First-principles data

1. zinc monoxide, substitutional vanadium on the zinc site, charge +2, spin 1/2, about Cs symmetry, nucleus: Zn with 4 O at 1.93 to 2.09 Å, 3.31 Å from the atom with the most spin, mean of 2 alike: HSE (remark: the isotropic part lacks core polarization) smallest-magnitude principal value of the ⁶⁷Zn hyperfine tensor 4.16 MHz, intermediate-magnitude principal value of the ⁶⁷Zn hyperfine tensor 4.24 MHz, ⁶⁷Zn A-tensor principal value (largest by magnitude) 5.25 MHz
2. indium gallium zinc oxide (P2/m, monoclinic), substitutional magnesium on the zinc site next to the oxygen self-interstitial (Mg_Zn–O_i), Ga and Zn ordered in rows, charge +1, spin 1/2, about Cs symmetry, nucleus: Zn with 4 O at 1.98 to 2.00 Å, 3.08 Å from the atom with the most spin, mean of 2 alike: HSE (remark: the isotropic part lacks core polarization) smallest-magnitude principal value of the ⁶⁷Zn hyperfine tensor -0.37 MHz, intermediate-magnitude principal value of the ⁶⁷Zn hyperfine tensor -0.66 MHz, ⁶⁷Zn A-tensor principal value (largest by magnitude) -0.69 MHz